Computed values

With DFT (r2SCAN), we obtain for AlAs [F-43m, cubic] ((111)[11-2] shear at a constant hydrostatic pressure of 4 GPa, other stress components relaxed, stress and strain relative to the hydrostatic state) a strain enthalpy (at 1.4% shear strain) of 0.5 meV/atom, a strain enthalpy (at 3.5% shear strain) of 2.9 meV/atom, a strain enthalpy (at 7% shear strain) of 11.0 meV/atom, a strain enthalpy (at 10.5% shear strain) of 23.7 meV/atom, a strain enthalpy (at 14% shear strain) of 40.3 meV/atom and a strain enthalpy (at 17.5% shear strain) of 60.0 meV/atom.

Calculations on RuSi [Pm-3m, cubic] ((110)[001] shear at a constant hydrostatic pressure of 8 GPa, other stress components relaxed, stress and strain relative to the hydrostatic state) with DFT (r2SCAN) (remark: past the first instability in r2SCAN) yield a strain enthalpy (at 35% shear strain) of 366.1 meV/atom.